Relaxed structures from a DFT study of an ordered monolayer of the alkyne C8H6 (R-C≡CH → RCC* + ½ H2, R = phenyl) on bare Al(111)

They can include metastable forms, forms that only their symmetry keeps from distorting, and reference structures, such as a clean host or a free molecule. Many lattices were held, and may come from another functional. Learned potentials proposed many of the starting structures, and made any amorphous part.

A slab (24 Al, 16 C and 10 H atoms), relaxed in rev-vdW-DF2 with the first 12 atoms held:
50
Lattice="-8.4608 0 0 0 -4.8848 0 0 0 36" pbc="T T F"
Al -5.641 -3.257 1
Al -2.82 -3.257 1
Al 0 -3.257 1
Al -7.051 -0.814 1
Al -4.23 -0.814 1
Al -1.41 -0.814 1
Al -7.051 -4.071 3.303
Al -4.23 -4.071 3.303
Al -1.41 -4.071 3.303
Al -5.641 -1.628 3.303
Al -2.82 -1.628 3.303
Al 0 -1.628 3.303
Al -5.632 -4.858 5.6
Al -2.784 -4.881 5.72
Al -7.078 -2.397 5.707
Al -4.188 -2.395 5.667
Al -0.018 0 5.691
Al -1.398 -2.396 5.791
Al -5.63 -3.19 7.917
Al -2.814 -3.222 8.019
Al -6.973 -0.714 8.033
Al -4.293 -0.699 8.044
Al -8.456 -3.239 8.068
Al -1.43 -0.721 8.269
C -8.211 -1.687 9.442
C -2.957 -1.489 9.479
C -3.191 -1.948 10.64
C -8.315 -1.399 10.672
H -4.751 -4.1 10.76
H -1.254 -4.193 11.624
C -4.53 -3.666 11.74
C -3.682 -2.527 11.82
C -8.395 -0.998 12.008
C -0.713 -4.758 12.39
H -7.074 -2.565 12.724
H -5.736 -0.197 12.809
C -5.08 -4.214 12.89
C -7.685 -1.709 13.012
C -3.403 -1.984 13.101
H -2.758 -1.11 13.179
C -0.786 -4.385 13.727
H -1.394 -3.523 14.005
C -4.801 -3.666 14.148
C -3.959 -2.552 14.242
C -7.771 -1.318 14.343
C -0.093 -0.217 14.71
H -5.241 -4.11 15.045
H -7.219 -1.884 15.098
H -3.735 -2.111 15.218
H -0.16 -4.798 15.758

A slab (24 Al, 16 C and 10 H atoms), relaxed in rev-vdW-DF2 with the first 12 atoms held:
50
Lattice="-1.4101 7.3272 0 -5.6405 0 0 0 0 36" pbc="T T F"
Al -5.641 1.628 1
Al -2.82 1.628 1
Al -4.23 4.071 1
Al -1.41 4.071 1
Al -5.641 6.513 1
Al -2.82 6.513 1
Al -4.23 0.814 3.303
Al -1.41 0.814 3.303
Al -5.641 3.257 3.303
Al -2.82 3.257 3.303
Al -4.23 5.699 3.303
Al -1.41 5.699 3.303
Al -7.032 7.265 5.617
Al -4.237 7.307 5.594
Al -1.397 2.442 5.658
Al -4.239 2.457 5.671
Al -2.808 4.875 5.657
Al -5.676 4.854 5.773
Al -5.629 1.515 7.897
Al -2.803 1.588 7.96
Al -4.186 4.085 8.01
Al -2.891 6.539 7.992
Al -5.584 6.52 8.068
Al -1.437 3.991 8.188
C -5.568 3.061 9.366
C -1.421 5.817 9.394
C -5.35 2.847 10.597
C -1.662 5.845 10.637
H -3.042 1.73 11.345
H -4.005 5.103 11.707
C -4.979 2.549 11.913
C -1.993 5.871 11.996
C -3.709 1.965 12.182
C -3.266 5.43 12.442
H -5.719 6.666 12.618
H -1.168 3.299 12.81
C -5.837 2.842 13.005
C -6.69 6.307 12.957
C -3.327 1.697 13.491
H -2.355 1.234 13.68
C -3.554 5.404 13.801
H -4.528 5.045 14.13
C -5.435 2.564 14.305
C -1.358 6.276 14.311
C -4.179 2 14.559
C -2.606 5.817 14.743
H -6.256 6.617 15.036
H -6.11 2.801 15.133
H -3.866 1.792 15.585
H -2.843 5.783 15.81

A slab (24 Al, 16 C and 10 H atoms), relaxed in rev-vdW-DF2 with the first 12 atoms held:
50
Lattice="-1.4101 7.3272 0 -5.6405 0 0 0 0 36" pbc="T T F"
Al -5.641 1.628 1
Al -2.82 1.628 1
Al -4.23 4.071 1
Al -1.41 4.071 1
Al -5.641 6.513 1
Al -2.82 6.513 1
Al -4.23 0.814 3.303
Al -1.41 0.814 3.303
Al -5.641 3.257 3.303
Al -2.82 3.257 3.303
Al -4.23 5.699 3.303
Al -1.41 5.699 3.303
Al -2.822 4.898 5.587
Al -4.207 7.307 5.638
Al -1.414 7.289 5.587
Al -4.242 2.434 5.683
Al -1.393 2.446 5.679
Al -5.63 4.854 5.684
Al -2.819 1.604 7.933
Al -5.686 1.523 7.987
Al -4.167 4.144 8.022
Al -1.467 4.127 8.01
Al -5.652 6.518 7.983
Al -2.834 6.522 8.638
C -5.606 3.198 9.3
C -5.604 3.202 10.565
C -2.966 6.658 10.57
C -3.154 6.797 11.781
C -5.553 3.218 11.962
H -3.595 2.275 12.051
H -1.856 4.165 12.203
C -4.411 2.71 12.634
C -0.986 3.754 12.721
H -5.376 6.087 13.08
C -3.392 6.937 13.174
H -5.705 0.511 13.596
C -4.614 6.513 13.736
C -1.006 0.167 14.025
C -4.345 2.761 14.022
C -0.903 3.782 14.107
H -3.464 2.36 14.53
H -1.73 4.211 14.681
C -5.405 3.298 14.761
C -4.837 6.622 15.105
C -1.242 0.281 15.393
H -5.787 6.281 15.521
H -5.341 3.342 15.851
C -3.86 7.168 15.942
H -0.475 0.721 16.035
H -4.042 7.254 17.015

A slab (24 Al atoms), relaxed in rev-vdW-DF2 with the first 12 atoms held:
24
Lattice="-1.4101 7.3272 0 -5.6405 0 0 0 0 36" pbc="T T F"
Al -5.641 1.628 1
Al -2.82 1.628 1
Al -4.23 4.071 1
Al -1.41 4.071 1
Al -5.641 6.513 1
Al -2.82 6.513 1
Al -4.23 0.814 3.303
Al -1.41 0.814 3.303
Al -5.641 3.257 3.303
Al -2.82 3.257 3.303
Al -4.23 5.699 3.303
Al -1.41 5.699 3.303
Al -4.236 2.431 5.666
Al -1.414 2.429 5.666
Al -5.644 4.873 5.67
Al -2.825 4.878 5.673
Al -4.232 7.311 5.666
Al -1.414 7.313 5.667
Al -5.658 1.591 8.084
Al -2.837 1.588 8.077
Al -4.249 4.03 8.09
Al -1.43 4.033 8.082
Al -5.659 6.475 8.094
Al -2.837 6.473 8.093

A slab (28 Al, 16 C and 10 H atoms), relaxed in rev-vdW-DF2 with the first 14 atoms held:
54
Lattice="-9.8709 -2.4424 0 0 -4.8848 0 0 0 36" pbc="T T F"
Al -7.051 -5.699 1
Al -4.23 -5.699 1
Al -8.461 -3.257 1
Al -5.641 -3.257 1
Al -2.82 -3.257 1
Al 0 -3.257 1
Al -1.41 -0.814 1
Al -8.461 -6.513 3.303
Al -7.051 -4.071 3.303
Al -4.23 -4.071 3.303
Al -1.41 -4.071 3.303
Al -5.641 -1.628 3.303
Al -2.82 -1.628 3.303
Al 0 -1.628 3.303
Al -8.497 -4.884 5.594
Al -5.644 -4.872 5.643
Al -7.083 -2.467 5.64
Al -1.428 -2.469 5.589
Al -2.867 -4.9 5.666
Al -4.29 -2.469 5.682
Al -9.863 -2.441 5.727
Al -7.055 -5.598 7.856
Al -1.432 -0.9 7.911
Al -4.199 -5.75 8.035
Al -2.775 -3.324 8.048
Al -0.018 -3.24 8.071
Al -8.509 -3.271 8.206
Al -5.771 -3.119 8.204
C -4.125 -4.197 9.296
C -9.045 -6.952 9.699
C -5.035 -3.539 10.042
C -9.462 -6.173 10.587
H -6.645 -1.703 11.188
H -2.147 -3.532 11.314
C -5.286 -3.364 11.445
C -0.103 -2.858 11.575
C -1.489 -2.851 11.859
C -6.154 -2.354 11.917
H -3.993 -4.997 12.021
H -8.053 -4.406 12.05
C -9.121 -4.423 12.282
C -4.655 -4.209 12.389
C -2.001 -1.982 12.817
H -3.072 -1.993 13.029
C -9.648 -3.565 13.243
C -6.367 -2.185 13.281
C -1.149 -1.115 13.51
H -7.021 -6.266 13.63
C -4.884 -4.043 13.75
H -8.983 -2.882 13.773
C -5.737 -3.029 14.204
H -1.556 -0.423 14.251
H -4.396 -4.709 14.467
H -5.909 -2.896 15.274

A slab (28 Al, 16 C and 10 H atoms), relaxed in rev-vdW-DF2 with the first 14 atoms held:
54
Lattice="-5.6405 -4.8848 0 1.4101 -7.3272 0 0 0 36" pbc="T T F"
Al -4.23 -10.584 1
Al -2.82 -8.141 1
Al 0 -8.141 1
Al -4.23 -5.699 1
Al -1.41 -5.699 1
Al -2.82 -3.257 1
Al 0 -3.257 1
Al -4.23 -8.956 3.303
Al -1.41 -8.956 3.303
Al -2.82 -6.513 3.303
Al 0 -6.513 3.303
Al -4.23 -4.071 3.303
Al -1.41 -4.071 3.303
Al 0 -1.628 3.303
Al -4.23 -7.375 5.648
Al -1.387 -7.319 5.614
Al -1.412 -2.444 5.604
Al -4.21 -12.193 5.705
Al -2.852 -9.79 5.738
Al -2.831 -4.872 5.676
Al 0.024 -4.88 5.73
Al -4.23 -5.808 7.942
Al -0.015 -8.179 8.002
Al -2.761 -8.142 8.011
Al -1.43 -5.733 7.957
Al -2.793 -3.25 8.021
Al -0.1 -3.258 8.106
Al -4.336 -10.625 8.262
C -4.238 -4.285 9.357
C -4.365 -8.833 9.478
C -3.723 -8.579 10.545
C -3.815 -4.15 10.548
H -1.498 -7.074 10.739
H -1.54 -2.957 11.337
C -3.049 -8.236 11.727
C -1.873 -7.439 11.7
C -3.312 -4.111 11.849
C -2.093 -3.442 12.146
H -4.956 -5.262 12.68
H -0.308 -6.502 12.831
C -1.207 -7.124 12.877
C -4.024 -4.738 12.908
H -4.418 -9.319 13.018
C -3.521 -8.695 12.985
C -1.623 -3.401 13.452
H -0.692 -2.871 13.669
C -1.684 -7.584 14.109
C -2.842 -8.369 14.152
C -3.531 -4.691 14.204
C -2.334 -4.022 14.487
H -1.155 -7.333 15.032
H -4.083 -5.188 15.006
H -3.213 -8.743 15.11
H -1.955 -3.984 15.511

A slab (28 Al, 16 C and 10 H atoms), relaxed in rev-vdW-DF2 with the first 14 atoms held:
54
Lattice="-5.6405 -4.8848 0 1.4101 -7.3272 0 0 0 36" pbc="T T F"
Al -4.23 -10.584 1
Al -2.82 -8.141 1
Al 0 -8.141 1
Al -4.23 -5.699 1
Al -1.41 -5.699 1
Al -2.82 -3.257 1
Al 0 -3.257 1
Al -4.23 -8.956 3.303
Al -1.41 -8.956 3.303
Al -2.82 -6.513 3.303
Al 0 -6.513 3.303
Al -4.23 -4.071 3.303
Al -1.41 -4.071 3.303
Al 0 -1.628 3.303
Al -2.808 -9.805 5.633
Al -1.401 -7.321 5.622
Al -0.014 -4.884 5.614
Al -1.375 -2.455 5.598
Al -4.256 -7.336 5.75
Al -5.595 -4.9 5.685
Al -2.838 -4.9 5.733
Al -2.745 -8.208 7.899
Al 0.011 -8.157 7.926
Al -4.246 -10.606 7.981
Al -1.402 -5.765 8.028
Al -2.697 -3.258 7.989
Al -4.202 -5.9 8.344
Al 0.013 -3.383 8.256
C -4.169 -4.089 9.351
C -4.935 -7.393 9.902
C -4.072 -3.703 10.555
C -4.438 -7.039 10.991
H -1.801 -7.174 11.355
C -2.554 -10.545 11.86
H -1.796 -3.376 11.933
H 0.95 -5.354 12.081
C -2.343 -6.82 12.238
C -3.751 -6.69 12.174
C -2.697 -3.111 12.493
C -3.72 -10.184 12.583
C -4.447 -6.237 13.32
H 0.109 -1.23 13.264
C -1.666 -6.521 13.415
H -0.58 -6.64 13.457
C -2.621 -2.683 13.811
C -3.618 -9.752 13.899
H -1.643 -2.618 14.298
H -4.522 -9.463 14.442
C -2.368 -9.671 14.522
C -2.366 -6.092 14.547
C -3.756 -5.948 14.492
H -4.305 -5.59 15.367
H -1.828 -5.86 15.47
H -2.294 -9.326 15.556

A slab (16 Al, 8 C and 5 H atoms), relaxed in rev-vdW-DF2 with the first 8 atoms held:
29
Lattice="2.8203 4.8848 0 -2.8203 4.8848 0 0 0 36" pbc="T T F"
Al 0 1.628 1
Al -1.41 4.071 1
Al 1.41 4.071 1
Al 0 6.513 1
Al 0 3.257 3.303
Al -1.41 5.699 3.303
Al 1.41 5.699 3.303
Al 0 8.141 3.303
Al -0.004 4.87 5.625
Al 2.808 4.869 5.687
Al 1.382 7.314 5.722
Al -1.39 7.316 5.755
Al -0.032 1.616 8.017
Al -1.397 4.098 8.069
Al 1.344 4.085 8.108
Al -0.026 6.452 8.221
C -0.036 7.96 9.572
C 0.14 8.622 10.633
H -0.517 5.237 11.132
C -2.495 4.574 11.744
C -1.296 5.318 11.895
H 1.211 4.13 12.623
C 2.135 4.7 12.732
C -1.126 6.155 12.991
H -0.203 6.73 13.084
C 2.326 5.539 13.824
C 0.69 1.387 13.96
H 1.539 5.625 14.578
H 0.831 2.052 14.816

A slab (16 Al, 8 C and 5 H atoms), relaxed in rev-vdW-DF2 with the first 8 atoms held:
29
Lattice="-5.6405 0 0 0 -4.8848 0 0 0 36" pbc="T T F"
Al -2.82 -3.257 1
Al 0 -3.257 1
Al -4.23 -0.814 1
Al -1.41 -0.814 1
Al -4.23 -4.071 3.303
Al -1.41 -4.071 3.303
Al -2.82 -1.628 3.303
Al 0 -1.628 3.303
Al -0.001 -4.875 5.643
Al -4.218 -2.42 5.692
Al -1.426 -2.4 5.74
Al -2.807 -0.02 5.697
Al -2.835 -3.275 7.996
Al -0.01 -3.252 8.002
Al -4.28 -0.781 8.026
Al -1.386 -0.776 8.176
C -2.678 -1.539 9.522
C -3.336 -1.865 10.549
H -0.059 -0.813 11.253
C -4.133 -2.271 11.632
C -5.365 -1.623 11.906
H -2.772 -3.843 12.26
C -3.712 -3.329 12.479
C -0.49 -2.014 12.998
H -1.439 -1.508 13.195
C -4.49 -3.701 13.569
C -0.059 -3.048 13.837
H -4.159 -4.523 14.21
H -0.666 -3.346 14.695

A slab (16 Al, 8 C and 5 H atoms), relaxed in rev-vdW-DF2 with the first 8 atoms held:
29
Lattice="-5.6405 0 0 0 -4.8848 0 0 0 36" pbc="T T F"
Al -2.82 -3.257 1
Al 0 -3.257 1
Al -4.23 -0.814 1
Al -1.41 -0.814 1
Al -4.23 -4.071 3.303
Al -1.41 -4.071 3.303
Al -2.82 -1.628 3.303
Al 0 -1.628 3.303
Al -4.242 -2.442 5.645
Al -0.042 -0.012 5.642
Al -1.459 -2.443 5.653
Al -2.806 -4.875 5.818
Al -5.628 -3.227 7.922
Al -4.322 -0.819 7.968
Al -2.84 -3.216 8.144
Al -1.454 -0.817 8.242
C -2.109 -4.619 9.786
C -2.668 -3.925 10.665
H -5.089 -4.596 11.538
C -3.382 -3.265 11.694
C -4.652 -3.754 12.082
H -1.868 -1.759 12.057
C -2.831 -2.159 12.381
C -5.319 -3.181 13.16
H -0.651 -3.576 13.462
C -3.511 -1.596 13.456
C -4.751 -2.109 13.856
H -3.078 -0.742 13.982
H -5.279 -1.664 14.703
